Computed values

With RPBE on rescaled r²SCAN geometries, we obtain for an isolated [111] nanowire with a diameter of 0.81 nm, made of RuAl (ruthenium aluminide) [Pm-3m] (20 atoms per repeat, as Al10Ru10) (remark: functionals differ widely on its moments) a DOS at EF of 0.910 states/(eV atom). Calculations on an unsupported 1.82-nm-thick nanosheet with (110) faces, made of NiAl (nickel monoaluminide) [Pm-3m] (9 atomic layers, with 8.6 H atoms/nm² adsorbed in an ordered layer on the top face) with DFT (r2SCAN) yield a density of states at the Fermi energy per conductor atom of 0.402 states/(eV atom). Calculations on an isolated [110] nanowire with a diameter of 0.55 nm, made of Ag (silver) [Fm-3m] (4 atoms per repeat) with PBEsol + non-self-consistent spin-orbit coupling on rescaled r²SCAN geometries yield a DOS at EF of 0.261 states/(eV atom). Calculations on a free-standing 1.84 nm thick (111) film of CoSi2 [Fm-3m] (18 atomic layers, both faces Si-terminated and cut 0.77 Å above the next Co layer, with 8.2 H atoms/nm² adsorbed in an ordered layer on the top face) with DFT (r2SCAN) yield a density of states at the Fermi energy per conductor atom of 0.371 states/(eV atom). With RPBE on rescaled r²SCAN geometries, we obtain for an unsupported 0.64-nm-thick nanosheet with (110) faces, made of Al1 Ir1 [Pm-3m] (3 atomic layers, with 7.9 F atoms/nm² adsorbed in an ordered layer on the top face) a density of states at the Fermi energy per conductor atom of 0.501 states/(eV atom). Calculations on an unsupported 0.68-nm-thick nanosheet with (110) faces, made of WSi2 (tungsten disilicide) [I4/mmm] (3 atomic layers, with 5.6 F atoms/nm² adsorbed in an ordered layer on the top face) with PBEsol on rescaled r²SCAN geometries yield a density of states at the Fermi energy per conductor atom of 0.864 states/(eV atom). Calculations on a random distribution of Al on the Ti sublattice of Ti3Al (trititanium aluminide) [P6_3/mmc] (6.2 per 100 lattice sites, or 8% of the Ti sites) with r²SCAN on PBEsol geometries yield a DOS at EF of 0.64 states/(eV atom). With RPBE on rescaled r²SCAN geometries, we obtain for a free-standing 0.76 nm diameter [100] nanowire of TiSi [Pnma] (20 atoms per repeat, as Ti10Si10) (remark: functionals differ widely on its moments) a DOS at EF of 0.682 states/(eV atom). Calculations on an unsupported 3.13-nm-thick nanosheet with (100) faces, made of RhAl (rhodium aluminide) [Pm-3m] (21 atomic layers, both faces Al-terminated) with RPBE on rescaled r²SCAN geometries yield a DOS at EF of 0.402 states/(eV atom). Calculations on site-exchange disorder in Al2 Ca1 [Fd-3m] (long-range order parameter 0.76, where 1 is ordered and 0 random) with LDA on PBEsol geometries yield a DOS at EF of 0.51 states/(eV atom) and an E − E_perfect per atom of 0.134 eV atom⁻¹. Calculations on randomly placed Si atoms on Rh sites in Rh [Fm-3m] (5.8 per 100 lattice sites) with DFT-PBEsol yield a DOS at EF of 1.2 states/(eV atom). Calculations on an isolated [111] nanowire with a diameter of 0.99 nm, made of Nb (niobium) [Im-3m] (12 atoms per repeat) with RPBE on rescaled r²SCAN geometries (remark: the relaxation wasn't fully converged; functionals differ widely on its moments) yield a DOS at EF of 1.67 states/(eV atom).